Computed values

Cu impurity at the Σ9 (114)[1-10] symmetric tilt grain boundary in face-centered cubic Rh, one solute per 1.23 nm² of boundary area | r2SCAN meta-GGA (remark: not checked against measurements; the host has moments that may be an artifact; the fracture surfaces are metastable) | surface binding energy of the solute relative to a substitutional site in bulk Rh, negative for binding, at the most stable site on either fracture surface: -0.64 eV